Computed values

According to DFT (r2SCAN), an H atom (neighbours Ga at 1.53 Å (which has 3 O); nearest O at 2.75 and 2.85 Å) at an O vacancy holding one H (charge -1; as H on metal; the missing O was bonded to 1 In, 1 Ga and 1 Zn; nearest metals In at 2.0 Å, Zn at 2.0 Å, Ga at 2.0 Å, Ga at 3.0 Å and Zn at 3.7 Å) in amorphous InGaZnO4 with a low mass density of 4.75 g cm⁻³ (remark: such values missed their lab check, which had only other elements; a learned potential made the glass; it may ionize in a larger cell; metals trap two of the electrons, and in HSE06 such forms are almost never as stable as charge +1) has a ²H quadrupole coupling constant C_Q of 0.084 MHz and an electric-field-gradient (EFG) asymmetry η of 0.05.